DFT results

BEEF-vdW on rev-vdW-DF2 geometries gives an ordered monolayer of the carboxylic acid C19H38O2 (R-COOH → RCOO* + H*, R = octadecyl, H* on a surface anion) on clean (111) facet of Cu2O (3.23 molecules/nm², 1 per cell) (remark: this kind of calculation missed its lab check; such changes were mostly too negative; a non-stoichiometric surface may be more stable; protons moved, so the layer isn't quite the equation's product; includes a rearrangement of the surface) a vacuum level shift ΔE_vac on coating, excluding band bending of -1.30 eV.
r2SCAN+rVV10 on rev-vdW-DF2 geometries gives an ordered monolayer of the sulfonic acid C18H38O3S (R-SO3H → RSO3* + H*, R = octadecyl, H* on a surface anion) on TiO2(101) (anatase, clean surface) (3.45 molecules/nm², 2 per cell) (remark: this kind of calculation missed its lab check; such changes were mostly too negative) a vacuum level shift ΔE_vac on coating, excluding band bending of -0.33 eV.
r2SCAN+rVV10 on rev-vdW-DF2 geometries gives an ordered monolayer of the phosphonic acid C10H6F17O3P (R-PO(OH)2 → RPO3* + H2, R = 1H,1H,2H,2H-perfluorodecyl) on clean Ru(0001) (2.27 molecules/nm², 1 per cell) (remark: this kind of calculation missed its lab check; such changes were mostly too negative) an overlayer-induced change in work function ΔW of 0.29 eV.
BEEF-vdW on rev-vdW-DF2 geometries gives an ordered monolayer of the thiol C6H5F9S (R-SH → RS* + ½ H2, R = 1H,1H,2H,2H-perfluorohexyl) on clean W(110) (3.54 molecules/nm², 1 per cell) (remark: this kind of calculation missed its lab check; such changes were mostly too negative) an overlayer-induced change in work function ΔW of -0.16 eV.
r2SCAN+rVV10 on rev-vdW-DF2 geometries gives an ordered monolayer of the thiol C4H10S (R-SH → RS* + H*, R = butyl, H* on a surface anion) on bare m-HfO2(-111) surface (4.58 molecules/nm², 2 per cell) (remark: this kind of calculation missed its lab check; such changes were mostly too negative; protons moved, so the layer isn't quite the equation's product) a vacuum level shift ΔE_vac on coating, excluding band bending of -0.71 eV.
rev-vdW-DF2 gives an ordered monolayer of the phosphonic acid C4H11O3P (R-PO(OH)2 → RPO3* + H2, R = butyl) on clean Cu(100) (4.51 molecules/nm², 2 per cell) (remark: this kind of calculation missed its lab check; such changes were mostly too negative) an overlayer-induced change in work function ΔW of -0.04 eV.
rev-vdW-DF2 predicts that an ordered monolayer of the silanetriol C12H28O3Si (O-H* + R-Si(OH)3 → O-Si(OH)2R* + H2O, R = dodecyl) on SiO2(101) (α-cristobalite, 4.9 single Si-OH/nm²) (2.45 molecules/nm², 1 per cell) (remark: this kind of calculation missed its lab check; such changes were mostly too negative; the silanes aren't cross-linked) has a vacuum level shift ΔE_vac on coating, excluding band bending of 0.22 eV.
r2SCAN+rVV10 on rev-vdW-DF2 geometries gives an ordered monolayer of the carboxylic acid C3H6O2 (R-COOH → RCOO* + ½ H2, R = ethyl) on clean Mo(110) (4.77 molecules/nm², 1 per cell) (remark: this kind of calculation missed its lab check; such changes were mostly too negative; a carboxylate has bent over, and binds through its carbon too) an overlayer-induced change in work function ΔW of -0.96 eV.